amorphous InGaZnO4 (cooled at 3 K/ps), O atom (bonded to 3 In and 1 Ga; to 3 In without the defect; 2.74 Å from the defect) at interstitial H (charge -1; as H on metal; nearest metals Zn at 1.6 Å, In at 1.8 Å, In at 3.4 Å, In at 3.4 Å and Zn at 3.4 Å) by HSE06 on r²SCAN geometries (remark: such values missed their lab check; a learned potential made the glass; usually not the lowest form at this charge; includes a lasting rearrangement of the glass) => quadrupole coupling C_Q of ¹⁷O 2.41 MHz